Within HSE06 on r2SCAN geometries, an O atom (bonded to 1 In and 2 Ga; 2.48 Å from the defect) at an O vacancy holding one H (charge -1; as H on metal; the missing O was bonded to 1 In and 2 Ga; nearest metals Ga at 1.4 Å, Ga at 1.6 Å, In at 2.4 Å, Ga at 2.9 Å and Ga at 3.4 Å) in amorphous In-Ga oxide (In:Ga = 1:5) (remark: such values missed their lab check; a learned potential made the glass; metals trap two of the electrons, and in HSE06 such forms are almost never as stable as charge +1) is found to have a ¹⁷O C_Q of 4.98 MHz.
A C atom (bonded to O and 2 C; one of 2 alike) of intact adsorbed acetylacetone (enol) on F-terminated amorphous HfO<sub>2</sub> (6.7 F nm⁻²) (0.84 nm⁻² coverage) was studied in PBEsol ΔSCF on r2SCAN+rVV10 geometries (remark: not checked against measurements; one small patch, and a learned potential made the glass; the surface is metastable, as it has a lower form; less sure, as electrons probably drifted into a level that the hole pulls down), where its C 1s binding energy shift referenced to the C bonded to O and 2 C in gas-phase Hacac, C-O bond length 1.25 Å, C-C bond lengths 1.43 to 1.50 Å equals 0.62 eV.
CH<sub>3</sub>OH* dissociation into CH<sub>3</sub>* and OH* on Rh(211) with 2.8 preadsorbed CH<sub>2</sub>CHCH<sub>2</sub> per nm² (A = 1.07 nm²) was studied in rev-vdW-DF2, where its d(C–O) at the transition state for the bond being cleaved equals 2.04 Å, its imaginary frequency of the transition state (magnitude, rigid slab) equals 570 cm-1, its Q<sub>ads</sub>^TS (Bader, net) equals -0.23 e and its ZPE difference between transition state and initial state equals -0.13 eV.
The recoil ejection of Cl from the surface of H-terminated Si(100)-(2×1) (one H per dimer atom) after addition of 2.5 HCl per nm² (kick along the outward normal to the Cl atom, which has 1 Cl-Si bond to the surface and is outermost, 1.18 nm² cell at 0 K, one trajectory after a recoil of 4.792 eV, the departing fragment being the kicked atoms with any ligands that hung on them, less any that have broken away) was studied in r2SCAN molecular dynamics, where its E<sub>⊥</sub> of the departing fragment at 10.2 fs equals 4.23 eV, its E<sub>⊥</sub> of the departing fragment at 22.09 fs equals 3.03 eV, its E<sub>⊥</sub> of the departing fragment at 35.26 fs equals 1.82 eV, its E<sub>⊥</sub> of the departing fragment at 57.26 fs equals 0.46 eV, its E<sub>⊥</sub> of the departing fragment at 118.86 fs equals 0.17 eV and its E<sub>⊥</sub> of the departing fragment at 190.52 fs equals 0.40 eV.
Within RPBE//r2SCAN+rVV10, the etch step (*O)2SiF2 + HF(g) → (*O)SiF3 + *OH (HF breaking the Si-O back bond, with a neighbouring group of the surface as the proton's relay; once the site has reacted with 1 HF) on α-quartz SiO<sub>2</sub>(10-10) with 7.6 vicinal silanols per nm² (in-plane cell area of 1.31 nm²) (remark: r2SCAN+rVV10 missed its lab check on barriers) is found to have an E<sub>a</sub> (from the adsorbed state) of 1.62 eV, a ΔE‡ measured from the separated reactants of 1.17 eV and a reverse barrier height of 1.39 eV.
An ordered monolayer of the thiol C12H26S (R-SH → RS* + H*, R = dodecyl, H* on a surface anion) on bare hexagonal La2O3(0001) (2.99 molecules per nm², 2 per cell) was studied in optB88-vdW on rev-vdW-DF2 geometries (remark: not checked against measurements; includes a rearrangement of the surface), where its grafting energy per molecule from the vapour onto the ungrafted surface (favourable when negative) equals -2.35 eV.
Within r2SCAN meta-GGA, an O atom (bonded to 3 Ga; 3.20 Å from the defect) at an O vacancy (charge +2; the missing O was bonded to 3 Ga; nearest metals Ga at 1.6 Å, Ga at 2.2 Å, Ga at 2.6 Å, Ga at 3.3 Å and Ga at 3.4 Å) in amorphous gallium-zinc oxide (5:1 Ga:Zn) (remark: not checked against measurements; a learned potential made the glass; includes a lasting rearrangement of the glass; without the cell's charged background, about 0.2 eV higher per unit of positive charge; with the core hole its sign may differ) is found to have an initial-state oxygen 1s core-electron binding energy minus its mean value in the film without defects of 0.36 eV and an initial-state oxygen 1s core-electron binding energy minus that of the same atom without the defect of -0.07 eV.
Ge–Ge bond scission by aqueous HF<sub>2</sub>⁻ in Ge(SiH<sub>3</sub>)<sub>2</sub>(OH)-GeH<sub>3</sub> (SiGe cluster model) (reactants plus 3 explicit H2O, etchant conc. 1 M, direct non-adduct route) was studied in ωB97M-V/SMD//B3LYP-D4 (remark: this method missed its lab check; the vibrations don't confirm a saddle), where its free energy ΔG at 25 °C of the first activated complex, in which Ge-F forms as Ge-Ge breaks, taking the separated reactants as zero equals 124.5 kJ/mol.
A surface Zr atom (bonded to 6 O, and to Cl of the adsorbate; 1.7 Å below the adsorbate-free surface's top heavy atom; one of 2 alike) beside intact adsorbed Si(nPr)Cl3 on hydroxylated monoclinic ZrO2(-111), with 4.5 bridging OH per nm² (coverage 0.75 per nm²) was studied in HSE06 ΔSCF on r2SCAN+rVV10 geometries (remark: its lab check passed, but had no case like this; partly dissociated, with a bond stretched by over 18%; its calibration, in a metal, may not carry over; at best metastable, as a reacted form is lower; a bond of the surface opens; less sure for a transition metal in a compound), where its Zr 3d5/2 binding energy (referenced to the vacuum level of the adsorbate-free surface, calibrated to one measured line) equals 186.35 eV.
Within r2SCAN meta-GGA, vacancy-mediated Re diffusion in cubic ruthenium aluminide in Pm-3m (starting from Re_Ru + V_Ru, lowest-energy pair with Re moved to the Al site) is found to have a Bader atomic charge of rhenium in the transition-state configuration of -1.53 e, a m_Re at the TS of 0 Bohr magnetons, a relaxation volume at the saddle point of 4.5 Å³, a shortest Re–Al separation in the transition-state geometry of 2.56 Å and a shortest Re–Ru separation in the transition-state geometry of 2.60 Å.
the reaction Al(C2H5)(Cp)* → Al(Cp)* + C2H5* on Al/Cu-terminated η2-CuAl(001) (axes b < c < a) was studied in optB88-vdW//rev-vdW-DF2 (remark: the same calculation in rev-vdW-DF2 missed its lab check), where its forward activation barrier from the adsorbed reactant equals 0.37 eV.
the reaction Hacac* → acac* + H* on Ir(100) (Hacac: acetylacetone (enol), acac: acetylacetonate) was studied in optB88-vdW//rev-vdW-DF2 (remark: the same calculation in rev-vdW-DF2 missed its lab check), where its forward activation barrier from the adsorbed reactant equals 0.88 eV and its energy of the activated complex relative to the reactant in the gas phase equals -1.30 eV.
the 3C polytype of SiC (F-43m) with manganese substituting for 3.12% of the carbon at a dopant density of 1.5×10²¹ cm⁻³ (neutral dopants in periodic images, cell of undoped host at r2SCAN, C<sub>s</sub>, no SOC) was studied in LAK on r2SCAN geometries (remark: not checked against measurements; another form is close in energy, and other methods may prefer it; the valence band edge is ill-defined), where its mean position of the majority-spin Mn d resonance in the conduction band with respect to the valence band top equals 3.68 eV, its lower edge of the majority-spin Mn d band in the conduction band relative to the VBM equals 2.94 eV, its top of the spin-majority Mn d-derived band in the CB, measured from the VBM equals 4.34 eV, its occupation of the majority-spin Mn d level in the conduction band equals 0.0 % and its Mn weight of the majority-spin Mn d level in the conduction band equals 34 %.
The band of the umbrella of CH3 bonded to Pt (2 modes per cell) at the reacting site after the step Pt(MeCp)Me3 → Pt(MeCp)Me2* + Me* on (2×2)-O/Ru(0001), 0.25 ML in hcp hollow sites (simulation cell of 1.0 nm²) was studied in rev-vdW-DF2 (remark: such values missed their lab check in r2SCAN+rVV10; the product may have lower forms), where its mean harmonic wavenumber weighted by IR intensity equals 1198 cm-1.
the gas-phase dissociative electron attachment e⁻ + TaF4(NHMe) → TaF3(NHMe)⁻ + F was studied in CCSD(T)//ωB97X-D3(BJ) (remark: not checked against measurements), where its thermochemical reaction threshold ΔE(0 K) equals 4.71 eV.
Within r2SCAN+rVV10, a 6-atom molybdenum cluster supported on bare β-Si<sub>3</sub>N<sub>4</sub>(0001) (lowest-energy isomer identified, without surface reaction) (remark: this method missed its lab check; includes a change of depth between the clusters; the surface is metastable, as it has a lower form; the flat form isn't level) is found to have an E<sub>frag</sub> (4 + 2 atoms, fragments adsorbed) of -0.92 eV.